First-principles data

cubic La2O3 (Ia-3) was studied in BSE on r²SCAN, where its linear dichroism of the O K edge equals 0.00 Mb and its depth of the O K edge's first peak under the conduction band by the Bethe-Salpeter equation equals 0.2 eV.
LuYO2(O2) (Cm) was studied in BSE on r²SCAN, where its linear dichroism of the O K edge equals 1.44 Mb and its depth of the O K edge's first peak under the conduction band by the Bethe-Salpeter equation equals 1.2 eV.
Within BSE on r²SCAN, KAuO2 (Pmmm) is found to have a linear dichroism of the O K edge of 5.39 Mb and a depth of the O K edge's first peak under the conduction band by the Bethe-Salpeter equation of 1.9 eV.
SrBiO2Br (Cmcm) was studied in BSE on r²SCAN, where its linear dichroism of the O K edge equals 2.82 Mb and its depth of the O K edge's first peak under the conduction band by the Bethe-Salpeter equation equals 0.7 eV.
Within BSE on r²SCAN, Y4Zr3O12 (P-1) is found to have a linear dichroism of the O K edge of 3.35 Mb and a depth of the O K edge's first peak under the conduction band by the Bethe-Salpeter equation of 0.8 eV.
Within BSE on r²SCAN, α-Bi2O3 (P21/c) is found to have a linear dichroism of the O K edge of 2.37 Mb and a depth of the O K edge's first peak under the conduction band by the Bethe-Salpeter equation of 0.0 eV.
Within BSE on r²SCAN, Sr3ErRhO6 (R-3c) is found to have a linear dichroism of the O K edge of 0.72 Mb and a depth of the O K edge's first peak under the conduction band by the Bethe-Salpeter equation of 2.2 eV.
orthorhombic La2TiO5 was studied in BSE on r²SCAN, where its linear dichroism of the O K edge equals 3.03 Mb and its depth of the O K edge's first peak under the conduction band by the Bethe-Salpeter equation equals 1.8 eV.
beta-Ag3VO4 was studied in BSE on r²SCAN, where its linear dichroism of the O K edge equals 0.24 Mb and its depth of the O K edge's first peak under the conduction band by the Bethe-Salpeter equation equals 0.1 eV.
Rb2Zn2O3 (P21/c) was studied in BSE on r²SCAN, where its linear dichroism of the O K edge equals 1.71 Mb and its depth of the O K edge's first peak under the conduction band by the Bethe-Salpeter equation equals -0.9 eV.
Within BSE on r²SCAN, Bi2Si3O9 (P63/m) is found to have a linear dichroism of the O K edge of 0.85 Mb and a depth of the O K edge's first peak under the conduction band by the Bethe-Salpeter equation of 0.4 eV.
Within BSE on r²SCAN, GaSiO3 (C2/c) is found to have a linear dichroism of the O K edge of 2.392 Mb and a depth of the O K edge's first peak under the conduction band by the Bethe-Salpeter equation of 1.1 eV.